{"compound": "Ga3 V4", "space_group": "I4/mmm", "method": "r²SCAN", "log moment slope with log volume": 3.21, "hydrostatic bulk modulus [GPa]": 113}
{"compound": "Ca1 Rh1 Ta1", "space_group": "P4/nmm", "method": "r²SCAN", "volume [Å³ per atom]": 23.3}
{"compound": "F2 Mg1 O6 Se2", "space_group": "P-3", "method": "r²SCAN+rVV10", "mean electron mass [electron masses]": 0.70}
{"compound": "Sr2Y4Sb3N2", "space_group": "I4/mmm", "method": "r²SCAN+rVV10", "energy of formation [eV per atom]": -1.45}
{"compound": "Cu1 Fe1 La2 O6", "space_group": "P2_1/c", "method": "r²SCAN+U", "electron density of states mass [m_e]": 1.7, "effective density of conduction states at 300 K [per cm³]": 5.4e+19, "distance to the next conduction band of its spin [eV]": 0.00, "distance to the conduction bottom of the other spin [eV]": 1.68, "hole mass [m_e]": 0.63, "hole density of states mass [m_e]": 1.1}
{"compound": "Magnéli phase V9O17", "method": "r²SCAN+U", "elastic constant (C24) [GPa]": 2.9, "elastic constant (C25) [GPa]": 10.9, "elastic constant (C26) [GPa]": -16.9, "elastic constant (C34) [GPa]": 21.1, "elastic constant (C35) [GPa]": 6.0, "elastic constant (C36) [GPa]": 9.8}
{"compound": "ZnCrP2O7", "space_group": "P-1", "method": "r²SCAN+U", "electron density of states mass [m_e]": 0.53, "effective density of conduction states at 300 K [per cm³]": 9.7e+18, "distance to the next conduction band of its spin [eV]": 0.33, "hole mass [m_e]": 36, "hole density of states mass [m_e]": 18, "effective density of valence states at 300 K [per cm³]": 1.9e+21}
{"compound": "VRuRhIr", "space_group": "Pmmm", "method": "r²SCAN", "remark": "metallic, and in good metals electrons carry most of the heat", "bulk over shear modulus": 1.70, "longitudinal sound speed [km/s]": 6.36, "transverse sound speed [km/s]": 3.65, "mean sound speed [km/s]": 4.06, "Debye temperature [K]": 507, "minimum lattice thermal conductivity [W/(m K)]": 1.3}
{"compound": "Co1 Hf6 Sb2", "space_group": "P-62m", "method": "r²SCAN", "plasma frequency [eV]": 3.36, "rms Fermi velocity [×10⁵ m/s]": 4.05, "resistivity times mean free path [×10⁻¹⁶ Ω m²]": 17.9, "lowest plasma frequency [eV]": 1.66, "highest plasma frequency [eV]": 5.32, "resistivity times mean free path along best axis [×10⁻¹⁶ Ω m²]": 7.27}
{"compound": "Cl2 Cu2 Te1", "space_group": "P-1", "method": "r²SCAN+rVV10", "calculated least direct gap [eV]": 0.20, "calculated band gap with spin-orbit coupling [eV]": 0.10}
{"compound": "Br6 Mo1 Rb2", "space_group": "Fm-3m", "method": "r²SCAN+U+rVV10", "mean electron mass [electron masses]": 1.70}
{"compound": "Ag2 Cl4 Cu1 Li1", "space_group": "Pmn2_1", "method": "r²SCAN", "mean electron mass [electron masses]": 0.39}
{"compound": "Co2 H9 Li3", "space_group": "P6_3/mmc", "method": "r²SCAN", "electron density of states mass [m_e]": 3.4, "effective density of conduction states at 300 K [per cm³]": 1.6e+20, "distance to the next conduction band [eV]": 0.39, "hole mass [m_e]": 16, "hole density of states mass [m_e]": 26, "effective density of valence states at 300 K [per cm³]": 3.3e+21}
{"compound": "carbonyl sulfide", "space_group": "R3m", "method": "r²SCAN+rVV10", "field gradient Vzz (S) [×10²¹ V/m²]": 16.6, "field gradient's asymmetry (S)": 0.00, "quadrupole coupling size (S) [MHz]": 27.9, "highest NQR line (S) [MHz]": 13.9}
{"compound": "Au10 Ca4 In3", "space_group": "Cmce", "method": "r²SCAN", "shear modulus [GPa]": 28.3, "Young's modulus [GPa]": 76.3, "Poisson ratio": 0.35, "density [g/cm³]": 11.5, "hydrostatic bulk modulus [GPa]": 82.1, "universal anisotropy index": 0.06}
{"compound": "Ir2 Si2 Sn1", "space_group": "I4/mmm", "method": "r²SCAN", "states at Fermi level with spin-orbit coupling [per eV per atom]": 0.33}